Computed values

Task: estimate the r2SCAN result for Ag2ScCa2 [P4/mbm, #127].
Answer: interband imaginary permittivity ε″ at 0.5 eV 79, interband imaginary permittivity ε″ at 0.75 eV 53, interband imaginary permittivity ε″ at 1 eV 40, interband imaginary permittivity ε″ at 1.25 eV 29, interband imaginary permittivity ε″ at 1.5 eV 22 and interband imaginary permittivity ε″ at 2 eV 14

Task: estimate the r2SCAN result for Sc3Ba4O10 [I4/mmm, #139] (remark: metallic, and in good metals electrons carry most of the heat).
Answer: B/G 2.36, compressional wave velocity 5.71 km/s, v_t 2.97 km/s, mean sound velocity v_m 3.33 km/s, θ_D 398 K and amorphous limit of the lattice thermal conductivity 1.0 W/(m K)

Task: estimate the r2SCAN result for SnAg3Se3 [R-3, #148].
Answer: G 17.2 GPa, Young's modulus E 45.2 GPa, Poisson's ratio 0.31, calculated density 6.78 g cm⁻³, bulk modulus 39.9 GPa and A_U 1.7

Q: What does r²SCAN+rVV10 give for Bi3Y6Sb2Se [C2/m, #12]?
A: The reflectance at a wavelength of 450 nm is 39 %, the reflectance at a wavelength of 550 nm is 38 %, the reflectance at a wavelength of 633 nm is 39 % and the reflectance at a wavelength of 650 nm is 39 %.

Task: estimate the r2SCAN result for Ga4Zn2Ag3 [P3m1, #156].
Answer: interband imaginary permittivity ε″ at 3 eV 7.8 and interband imaginary permittivity ε″ at 5 eV 2.1

Task: estimate the r2SCAN result for the 121Sb Mössbauer resonance in Zn2La3Sb3O14 [R-3m, #166].
Answer: Sb Mössbauer shift δ (w.r.t. InSb) 8.00 mm/s, Sb Mössbauer quadrupole coupling constant e²qQ 6.77 mm/s, V_zz(Sb) -15.4 ×10²¹ V/m² and EFG asymmetry parameter η at the Sb site 0.06

Task: estimate the r²SCAN+rVV10 result for C14H11ClN2OS [P-1, #2].
Answer: stiffness coefficient c44 7.9 GPa, stiffness coefficient c55 6.6 GPa, stiffness coefficient c66 5.3 GPa, stiffness coefficient c14 0.6 GPa, stiffness coefficient c15 0.1 GPa and stiffness coefficient c16 0.0 GPa

Task: estimate the r2SCAN result for AlV8Ta3 [P3m1, #156].
Answer: mean Bader charge on tantalum atoms 0.18 e, mean Bader charge on vanadium atoms -0.09 e and mean Bader charge on aluminum atoms 0.17 e

Q: What does r²SCAN + spin-orbit coupling give for Mn4MgO8 [R-3m, #166]?
A: The magnetic anisotropy constant K is 0.31 MJ/m³ and the anisotropy energy E_ani is 0.071 meV per magnetic atom.

Q: What does r2SCAN give for Ba2PdZn7 [P-4m2]?
A: The average Bader volume of Ba is 26.5 Å^3, the average Bader volume of Pd is 23.6 Å^3 and the average Bader volume of Zn is 20.0 Å^3.

Task: estimate the r²SCAN+rVV10 result for Ba2MnPaS5 [Cmc21].
Answer: calculated minimum direct band gap 0.35 eV and calculated E_gap with SO coupling 0.21 eV

Task: estimate the HSE06 result for In2K3As3 [Cmce, #64].
Answer: calculated band gap E_g 1.43 eV

Q: What does r2SCAN give for ZnAg14Sb [Amm2, #38]?
A: The plasma frequency ω_p is 5.21 eV, the rms electron group velocity at E_F is 8.65 ×10⁵ m/s, the λ × ρ_0 is 17.2 ×10⁻¹⁶ Ω m², the smallest intraband plasma frequency is 4.55 eV, the largest principal plasma frequency is 5.70 eV and the ρ_0λ along the best axis is 15.3 ×10⁻¹⁶ Ω m².

Q: What does r²SCAN + spin-orbit coupling give for C34H42Si4 [P-1, #2]?
A: The spin splitting ΔE_VB is 0.00 meV, the valence-band spin-splitting strength α_v is 0.00 eV Å, the SOC-induced conduction-band spin splitting is 0.00 meV and the CB spin-splitting coefficient α is 0.00 eV Å.

Q: What does r²SCAN+rVV10 give for GeBrCl [P-1]?
A: The electron effective mass m_n* (density of states) is 2.6 m0, the effective DOS N_c (T = 300 K) is 1.1e+20 cm⁻³, the energy separation to the next conduction band is 0.49 eV, the m_h* is 1.2 m0, the valence-band density-of-states effective mass is 2.3 m0 and the effective DOS N_v (T = 300 K) is 8.5e+19 cm⁻³.

Q: What does r2SCAN give for In6Sr [P4/nbm, #125]?
A: The spectral width of the hyperbolic regime is 0.00 eV and the interband ε_2 averaged over 800–2500 nm is 45.